DFT results

Q: What does r2SCAN0 give for monoclinic La4Ag2As4SO (Cm) (remark: doubtful: it includes the strain energy of another functional's geometry)?
A: The mixing enthalpy with respect to C2/m La2AgAs2O and C2/m La2AgAs2S is 45.72 meV per atom.